With hybrid DFT (HSE06), we obtain for RuScC2 [P4/nmm] a bulk modulus of 217 GPa.